First-principles data

We ran MS-B86bl on Pt2ZrSSe5 (space group No. 156) and found that its electronic DOS in a window of about ±0.2 eV centered on the Fermi energy is 0.109 states/eV per atom. We ran SCAN+rVV10 on LiS8 (space group C2) and found that its electronic DOS in a window of about ±0.2 eV centered on the Fermi energy is 0.250 states/eV per atom. We ran HSE06 on In2MgSr3 (space group No. 123) and found that its electronic DOS in a window of about ±0.2 eV centered on the Fermi energy is 0.493 states/eV per atom. We ran SOGGA on SnPb (space group No. 166) (under uniaxial strain of -3% in the [1-100] direction) and found that its electronic DOS in a window of about ±0.2 eV centered on the Fermi energy is 0.192 states/eV per atom. When CoIrSr2Si2 (space group No. 115) is calculated with AM05, the electronic DOS in a window of about ±0.2 eV centered on the Fermi energy is 0.545 states/eV per atom. We ran LDA on InPdAu6 (space group I4/mmm) and found that its electronic DOS in a window of about ±0.2 eV centered on the Fermi energy is 0.319 states/eV per atom. When IrPtCu2 (space group P4mm) is calculated with revTPSS, the electronic DOS in a window of about ±0.2 eV centered on the Fermi energy is 0.964 states/eV per atom and the mean magnitude of the group velocity on the Fermi surface is 3.244 10⁵ m/s. We ran MS-PBEl on hexagonal TaSi2 and found that its electronic DOS in a window of about ±0.2 eV centered on the Fermi energy is 0.354 states/eV per atom. When AlCuPt2 (space group No. 47) is calculated with r²SCAN, the electronic DOS in a window of about ±0.2 eV centered on the Fermi energy is 0.224 states/eV per atom, the unscreened plasma energy averaged over polarisation directions is 6.401 eV, the ρ_0λ averaged over transport directions is 12.21 10⁻¹⁶ Ω m² and the relative total energy (I4/mmm phase taken as zero) is 22.01 meV atom⁻¹. When Ti5W (space group No. 12) is calculated with HSE12s, the electronic DOS in a window of about ±0.2 eV centered on the Fermi energy is 0.728 states/eV per atom. We ran PBEsol on FeMoV2 (space group No. 225) and found that its electronic DOS in a window of about ±0.2 eV centered on the Fermi energy is 0.547 states/eV per atom, its modulus of rigidity (Hill average) is 118.3 GPa, its aggregate Young's modulus Y (VRH) is 306.5 GPa, its elastic stiffness coefficient c11 is 477.8 GPa, its elastic stiffness coefficient c12 is 134.8 GPa and its elastic stiffness coefficient c44 is 91.96 GPa. We ran WC on Al2PdIr2FeTi2 (space group No. 115) ((001)-plane biaxial strain: +2%) and found that its electronic DOS in a window of about ±0.2 eV centered on the Fermi energy is 0.520 states/eV per atom, its spin polarisation in the vicinity of the Fermi level is 40.07 % and its maximum local spin moment is 0.809 μ_B. We ran PBEsol on TiAl (space group P21/m) (remark: doubtful: it relaxed to a cell whose proportions differ from the given one's by over 8%) and found that its electronic DOS in a window of about ±0.2 eV centered on the Fermi energy is 1.006 states/eV per atom, its mean magnitude of the group velocity on the Fermi surface is 2.268 10⁵ m/s, its unscreened plasma energy averaged over polarisation directions is 3.679 eV and its ρ_0λ averaged over transport directions is 11.79 10⁻¹⁶ Ω m². When Ru3Ta (space group No. 221) is calculated with r2SCAN+SOC, the electronic DOS in a window of about ±0.2 eV centered on the Fermi energy is 1.055 states/eV per atom and the mean magnitude of the group velocity on the Fermi surface is 4.988 10⁵ m/s. When Ni5Ta (space group No. 65) is calculated with PBEsol, the electronic DOS in a window of about ±0.2 eV centered on the Fermi energy is 0.806 states/eV per atom, the modulus of rigidity (Hill average) is 101.5 GPa, the aggregate Young's modulus Y (VRH) is 266.5 GPa, the ν_VRH is 0.313, the aggregate compressional wave velocity V_P is 5.687 km s⁻¹ and the polycrystalline shear wave velocity is 2.968 km s⁻¹. We ran mBEEF on Ir4YSr (space group No. 216) (cell parameters taken from CaYIr4) and found that its electronic DOS in a window of about ±0.2 eV centered on the Fermi energy is 0.898 states/eV per atom. We ran HSE06 on AlSb (space group No. 194) and found that its electronic DOS in a window of about ±0.2 eV centered on the Fermi energy is 0.289 states/eV per atom and its mean magnitude of the group velocity on the Fermi surface is 8.891 10⁵ m/s. We ran mBEEF on GaCoRuHf (space group No. 216) and found that its electronic DOS in a window of about ±0.2 eV centered on the Fermi energy is 0.087 states/eV per atom. When cubic AlPt3 ((001)-plane biaxial strain: -2.4%) is calculated with HSE06, the electronic DOS in a window of about ±0.2 eV centered on the Fermi energy is 0.540 states/eV per atom, the mean magnitude of the group velocity on the Fermi surface is 4.596 10⁵ m/s and the mean in-plane stress σ_∥ (positive = tensile) is -9.983 GPa. We ran r2SCAN+D3(BJ) on Au3SF2 (space group No. 71) and found that its electronic DOS in a window of about ±0.2 eV centered on the Fermi energy is 0.219 states/eV per atom. When Hg2CuTi-type GaCoTi2 is calculated with PBEsol, the electronic DOS in a window of about ±0.2 eV centered on the Fermi energy is 0.889 states/eV per atom, the mean magnitude of the group velocity on the Fermi surface is 1.506 10⁵ m/s, the spin polarisation in the vicinity of the Fermi level is 97.81 % and the maximum local spin moment is 1.142 μ_B. We ran LDA on corundum-type V2O3 (space group No. 167) and found that its electronic DOS in a window of about ±0.2 eV centered on the Fermi energy is 0.709 states/eV per atom, its spin polarisation in the vicinity of the Fermi level is 56.62 % and its maximum local spin moment is 1.276 μ_B. As measured, V2O3 (R-3c) has an ordered moment of 1.2 μB (for V). We ran r2SCAN+rVV10 on NiCoRuW (space group No. 47) ((001)-plane biaxial strain: +2%) and found that its electronic DOS in a window of about ±0.2 eV centered on the Fermi energy is 0.655 states/eV per atom, its mean magnitude of the group velocity on the Fermi surface is 3.552 10⁵ m/s, its spin polarisation in the vicinity of the Fermi level is 24.30 %, its maximum local spin moment is 1.298 μ_B, its energy difference ΔE with respect to the unstrained lattice is 13.16 meV atom⁻¹ and its mean in-plane stress σ_∥ (positive = tensile) is 7.911 GPa. We ran LDA on Al2AgMgSr (space group No. 44) (cell parameters taken from SrMgInAl2) and found that its electronic DOS in a window of about ±0.2 eV centered on the Fermi energy is 0.548 states/eV per atom. We ran LDA on Ga2AsBi (space group R3m) and found that its electronic DOS in a window of about ±0.2 eV centered on the Fermi energy is 0.092 states/eV per atom. When Heusler Co2MnGa (space group Fm-3m) is calculated with PBEsol, the electronic DOS in a window of about ±0.2 eV centered on the Fermi energy is 0.562 states/eV per atom, the mean magnitude of the group velocity on the Fermi surface is 1.997 10⁵ m/s, the spin polarisation in the vicinity of the Fermi level is 75.18 % and the maximum local spin moment is 2.641 μ_B. Experiment gives it an ordered moment of 3 μB (L21, for Mn). We ran BLYP on WTiN (space group C2/m) (on the lattice of WMoN) and found that its electronic DOS in a window of about ±0.2 eV centered on the Fermi energy is 0.716 states/eV per atom. We ran LAK on WIr (space group P4/mmm) and found that its electronic DOS in a window of about ±0.2 eV centered on the Fermi energy is 0.396 states/eV per atom and its mean magnitude of the group velocity on the Fermi surface is 8.190 10⁵ m/s. We ran MS-B86bl on GaRu2Ti3 (space group No. 123) (cell parameters taken from Ti3Fe2Ga) and found that its electronic DOS in a window of about ±0.2 eV centered on the Fermi energy is 0.400 states/eV per atom. When IrPdCuAl (space group F-43m) is calculated with WC, the electronic DOS in a window of about ±0.2 eV centered on the Fermi energy is 0.378 states/eV per atom and the mean magnitude of the group velocity on the Fermi surface is 5.379 10⁵ m/s. We ran mBEEF on WRuIrCo (space group Pmmm) and found that its electronic DOS in a window of about ±0.2 eV centered on the Fermi energy is 0.405 states/eV per atom and its mean magnitude of the group velocity on the Fermi surface is 5.436 10⁵ m/s. When GaMn2B6 (space group No. 166) is calculated with PBEsol, the electronic DOS in a window of about ±0.2 eV centered on the Fermi energy is 0.386 states/eV per atom, the spin polarisation in the vicinity of the Fermi level is 45.88 %, the modulus of rigidity (Hill average) is 89.63 GPa, the aggregate Young's modulus Y (VRH) is 235.1 GPa, the elastic stiffness coefficient c11 is 469.1 GPa and the elastic stiffness coefficient c12 is 177.6 GPa.